First-principles data

Formula & Case & Method & Remark & Result \\
\hline
W diffusion along the Σ17 (530)[001] symmetric tilt grain boundary in bcc Mo & - & r²SCAN & this method missed its lab check; may depend on the cell's width & minimum activation energy over directions, referenced to bulk diffusion -2.01 eV; lowest grain-boundary diffusion activation energy relative to bulk, including the segregation energy -2.00 eV \\
S diffusion along the Σ7 (321)[-111] symmetric tilt grain boundary in fcc Cu & - & PBEsol & the same calculation in r2SCAN missed its lab check; may depend on the cell's width & minimum activation energy over directions, referenced to bulk diffusion -0.24 eV; lowest grain-boundary diffusion activation energy relative to bulk, including the segregation energy -1.27 eV \\
Ti diffusion along the coincidence interface of Cu(111) with β-Si₃N₄(0001) & 9:1 coincidence cell, rotation angle 0°, Si₃N₄ strained by -0.3% and -0.3% & RPBE & the same calculation in r2SCAN missed its lab check; an idealized interface; may depend on the cell's width & minimum activation energy over directions, referenced to bulk diffusion -0.33 eV; lowest grain-boundary diffusion activation energy relative to bulk, including the segregation energy -1.21 eV \\
Ta diffusion along the (21-31) twin boundary in hcp Ru & - & r²SCAN & this method missed its lab check; may depend on the cell's width & minimum activation energy over directions, referenced to bulk diffusion -1.80 eV; lowest grain-boundary diffusion activation energy relative to bulk, including the segregation energy -2.38 eV \\
Si diffusion along the Σ19 (116)[1-10] symmetric tilt grain boundary in bcc W & - & r²SCAN & this method missed its lab check; may depend on the cell's width & minimum activation energy over directions, referenced to bulk diffusion -3.62 eV; lowest grain-boundary diffusion activation energy relative to bulk, including the segregation energy -5.88 eV \\
Si self-diffusion along the Σ5 (001) twist grain boundary in diamond-cubic Si & net charge 0 e & r²SCAN & not checked against measurements; not relaxed in its magnetic state & minimum activation energy over directions, referenced to bulk diffusion -0.86 eV \\
interphase-boundary diffusion of Ru along coincidence-matched Mo(110)/Ti-terminated TiN(111) & 14:13 coincidence cell, rotation angle 0.8°, TiN strained by 0.2% and -2.7% & RPBE & the same calculation in r2SCAN missed its lab check; an idealized interface; may depend on the cell's width & minimum activation energy over directions, referenced to bulk diffusion 0.11 eV; lowest grain-boundary diffusion activation energy relative to bulk, including the segregation energy -0.48 eV \\
S diffusion along the coincidence interface of Cu(111) with Al-terminated α-Al2O3(0001) & matched at 13:4 surface cells, rotated by 13.9°, Al2O3 strained by -4.2% and -4.2% & RPBE & the same calculation in r2SCAN missed its lab check; an idealized interface; metastable, as the host can rebuild around the defect; the cell's two interfaces act on each other across the thin layer & minimum activation energy over directions, referenced to bulk diffusion -0.04 eV; lowest grain-boundary diffusion activation energy relative to bulk, including the segregation energy -1.41 eV \\